r²SCAN+rVV10 predicts that the clean (0001) surface of rhenium with adsorbed N,N-dimethyltrimethylsilylamine (associative (non-dissociative) adsorption at 0.95 nm⁻²) has a slab deformation energy of 0.12 eV, an adsorbate strain energy (distortion/interaction analysis) of 0.33 eV, a ΔE_int of the deformed adsorbate and slab of -1.88 eV and an E_ads,nl (nonlocal dispersion part of the adsorption energy) of -0.81 eV.